Simulation summary

[DFT-r2SCAN] O6OsSr2 (P-3) (remark: doubtful): effective mass of electrons = 1.06 m_e